DFT results

Compound	Space group	Functional	Result
WCo2Ni	I4/mmm	SCAN	density of states within about 0.2 eV of the Fermi energy 1.005 states/eV per atom; mean carrier speed at the Fermi energy 2.465 10⁵ m/s
HfNbMo2N4	No. 10	r2SCAN	density of states within about 0.2 eV of the Fermi energy 0.409 states/eV per atom